First-principles data

Compound & System & Method & Remark & Result \\
\hline
a free-standing (001) film of 2 cation layers cut from polar orthorhombic (Pca21) Hf0.5Zr0.5O2 & polar axis c, Hf and Zr in alternate planes, 1×2 cell, with 1 × (O²⁻ added on the positive face and O²⁻ taken off on the negative face) per 53 Å² cell, faces named by its polarization as cut & HSE06 on r2SCAN+rVV10 geometries & not checked against measurements; the film left that phase as it relaxed, and what it became depends on the search; rough, as the bare film leaves this phase & surface charge-pair formation energy E_f with respect to the clean film (per pair, negative when favoured) -0.853 eV \\
free-standing (001) slab of polar orthorhombic (Pca21) HfO2 with 6 cation layers & polar axis c, with 2 H2O taken up on each face per 26 Å² cell, faces named by its polarization as cut & r2SCAN+rVV10 & this method missed its lab check; the film left that phase as it relaxed, and what it became depends on the search; rough, as the bare film leaves this phase & mean H2O uptake energy per molecule, relative to the adsorbate-free film (negative if downhill) -1.609 eV \\
free-standing (001) slab of polar orthorhombic (Pca21) ZrO2 with 6 cation layers & polar axis c, with 1 × (F⁻ added on the positive face and O replaced by F on the negative face) per 27 Å² cell & LDA on r2SCAN+rVV10 geometries & not checked against measurements; rough, as the bare film leaves this phase & surface charge-pair formation energy E_f with respect to the clean film (per pair, HF in, H2O out, favorable if negative) -2.751 eV \\